{"compound": "4H-SiC", "space_group": "P6_3mc", "system": "substitutional Au impurity at the Si site (Au(Si)), 4H polytype, charge -1, spin 1, on the hexagonal site of Si, about Cs symmetry, nucleus: Si with 4 C at 1.81 to 1.90 Å, 3.06 Å from the atom with the most spin, mean of 3 alike", "method": "HSE06", "remark": "the ground state is unsure; the isotropic part lacks core polarization", "smallest-magnitude principal value of the ²⁹Si hyperfine tensor [MHz]": -6.51, "²⁹Si principal hyperfine coupling constant (intermediate in magnitude) [MHz]": -6.61, "largest-magnitude principal component of A(²⁹Si) [MHz]": -8.53}
{"compound": "zinc-blende SiGe", "space_group": "F-43m", "system": "Sn on Ge's site next to a vacancy of Si, an ordered alloy, charge -1, spin 1/2, about Cs symmetry, nucleus: Si with 3 Ge at 2.39 to 2.45 Å and 1 Sn at 2.73 Å, 4.25 Å from the atom with the most spin", "method": "HSE06", "remark": "sensitive to the k-mesh; rough, as it's sensitive to the k-mesh; the isotropic part lacks core polarization", "smallest-magnitude principal value of the ²⁹Si hyperfine tensor [MHz]": 39.7, "²⁹Si principal hyperfine coupling constant (intermediate in magnitude) [MHz]": 40.0, "largest-magnitude principal component of A(²⁹Si) [MHz]": 50.6}
{"compound": "diamond cubic Si", "space_group": "Fd-3m", "system": "Na–Pt complex (Na(i)–Pt(Si)), charge 0, spin 1/2, about C1 symmetry, nucleus: Si with 4 Si at 2.35 to 2.36 Å, 5.93 Å from the atom with the most spin", "method": "HSE06", "remark": "the ground state is unsure; the isotropic part lacks core polarization", "smallest-magnitude principal value of the ²⁹Si hyperfine tensor [MHz]": -17.5, "²⁹Si principal hyperfine coupling constant (intermediate in magnitude) [MHz]": -18.1, "largest-magnitude principal component of A(²⁹Si) [MHz]": -29.1}